We ran r²SCAN on sigma-phase Nb2Al and found that its rms displacement along one axis at 0 K (Nb) is 0.035 Å and its rms displacement along one axis at 0 K (Al) is 0.048 Å.
We ran r²SCAN on Cu2HgSnSe3S in Cm (remark: may be too low, without LO-TO splitting) and found that its highest phonon frequency is 312 cm-1.
We ran r²SCAN+rVV10 on GeP2S6 in R3 (at 600 K) and found that its lattice thermal conductivity within one 100 nm grain (a) is 2.9 W/(m K), its lattice thermal conductivity within one 100 nm grain (b) is 2.9 W/(m K) and its lattice thermal conductivity within one 100 nm grain (c) is 0.66 W/(m K).
When SrBiO2Cl in Cmcm (at 300 K) is calculated with r²SCAN, the lattice thermal conductivity within one 100 nm grain (a) is 2.7 W/(m K), the lattice thermal conductivity within one 100 nm grain (b) is 0.76 W/(m K) and the lattice thermal conductivity within one 100 nm grain (c) is 4.4 W/(m K).
We ran r²SCAN on CaH4C4O6 in C222_1 and found that its electron Frohlich coupling is 6.48, its hole Frohlich coupling is 7.14 and its mean longitudinal polar phonon is 57 meV.
We ran r²SCAN+U on InCrTeO6 in P-31c (at 600 K) and found that its lattice thermal conductivity (a) is 8.6 W/(m K), its lattice thermal conductivity (b) is 8.6 W/(m K) and its lattice thermal conductivity (c) is 6.8 W/(m K).
We ran HSE06 with spin–orbit coupling on ordered ZrSb0.5P0.5 in P6_3/mmc and found that its undoped Seebeck coefficient (300 K) is -23 μV/K, its undoped Seebeck coefficient (600 K) is -26 μV/K and its undoped Seebeck coefficient (900 K) is -22 μV/K.
We ran r²SCAN+rVV10 on massicot (PbO) (at 300 K) and found that its frequency below which heat is carried (50%) is 34 cm-1 and its frequency below which heat is carried (90%) is 255 cm-1.
We ran r²SCAN on ordered AlSb0.125As0.875 in F-43m and found that its band gap's slope at 300 K (by thermal expansion) is 0.01 meV/K, its band gap's zero point shift (by thermal expansion) is 7 meV and its band gap's shift at 300 K (by thermal expansion) is 8 meV.
When ZnBeTe2 in Pmn2_1 is calculated with r²SCAN and r²SCAN+rVV10, the refractive indices for light polarised (along a) is 2.681, the refractive indices for light polarised (along b) is 2.715 and the refractive indices for light polarised (along c) is 2.703.
We ran r²SCAN on YMoN3 in Cmcm and found that its mean on site force constant (Y) is 181 N/m, its mean on site force constant (Mo) is 631 N/m and its mean on site force constant (N) is 249 N/m.
When MnTa3(PO4)6 in P1 is calculated with r²SCAN+U and HSE06, the static dielectric constant is 9.